Simulation summary

r2SCAN with half a core hole predicts that an O atom (neighbours Zn at 1.90 Å (which has 4 O), Zn at 1.98 Å (4 O), Zn at 1.98 Å (4 O), Zn at 2.03 Å (4 O)) in amorphous Ga-Zn-O with Ga:Zn = 1:2 (no defects, quench #4, broadening = 1 eV, energy calibrated to expt. ZnO peak) (remark: such values missed their lab check; a learned potential made the glass) has an onset of the O K-edge absorption (where the cross-section reaches 0.25 Mb) of 532.17 eV, a centroid of the O K-edge absorption (over 528 to 548 eV) of 538.76 eV, a peak energy of the O K-edge absorption (1st of 2 peaks) of 536.2 eV and a peak energy of the O K-edge absorption (2nd of 2 peaks) of 542.4 eV.
r2SCAN with half a core hole gives an O atom (neighbours Zn at 2.07 Å (which has 4 O), Zn at 2.07 Å (4 O), In at 2.09 Å (4 O), In at 2.21 Å (5 O); 2.73 Å from the defect) at an O vacancy (charge +2; the missing O was bonded to 2 In, 1 Ga and 1 Zn; nearest metals Zn at 1.9 Å, Ga at 2.0 Å, In at 2.3 Å, In at 3.1 Å and In at 3.6 Å) in amorphous InGaZnO4 of low density (5.24 g/cm³) (1 eV broadening, energy scale calibrated to ZnO's measured peak) (remark: such values missed their lab check; a learned potential made the glass; includes a lasting rearrangement of the glass) an onset of the O K-edge absorption (where the cross-section reaches 0.25 Mb) of 531.12 eV, a centroid of the O K-edge absorption (over 528 to 548 eV) of 538.77 eV, a peak energy of the O K-edge absorption (1st of 4 peaks) of 533.8 eV, a peak energy of the O K-edge absorption (2nd of 4 peaks) of 536.7 eV, a peak energy of the O K-edge absorption (3rd of 4 peaks) of 542.3 eV and a peak energy of the O K-edge absorption (4th of 4 peaks) of 545.8 eV.
LAK with a full core hole on r2SCAN geometries predicts that an O atom (of a hydroxyl; neighbours Ga at 1.94 Å (which has 4 O), Zn at 2.11 Å (4 O), Zn at 2.14 Å (4 O); H at 0.974 Å; 0.97 Å from the defect) at interstitial H (charge +1; as a hydroxyl; nearest metals Ga at 2.4 Å, Zn at 2.5 Å, Zn at 2.6 Å, Ga at 2.8 Å and Ga at 3.1 Å) in amorphous Ga-Zn-O with Ga:Zn = 2:1 (broadening of 1 eV, energy axis shifted so the ZnO peak matches experiment) (remark: such values missed their lab check; a learned potential made the glass) has an onset of the O K-edge absorption (where the cross-section reaches 0.25 Mb) of 534.46 eV, a centroid of the O K-edge absorption (over 528 to 548 eV) of 539.16 eV and a peak energy of the O K-edge absorption (the only peak) of 537.4 eV.
r2SCAN with a full core hole predicts that an O atom (neighbours Ga at 1.82 Å (which has 4 O), In at 2.17 Å (5 O), Ga at 2.17 Å (5 O), In at 2.29 Å (6 O)) in amorphous In-Ga-O with In:Ga = 1:2 (no defects, quench #6, broadening = 1 eV, energy calibrated to expt. ZnO peak) (remark: such values missed their lab check; a learned potential made the glass) has an onset of the O K-edge absorption (where the cross-section reaches 0.25 Mb) of 532.17 eV, a centroid of the O K-edge absorption (over 528 to 548 eV) of 538.56 eV, a peak energy of the O K-edge absorption (1st of 2 peaks) of 534.0 eV and a peak energy of the O K-edge absorption (2nd of 2 peaks) of 538.0 eV.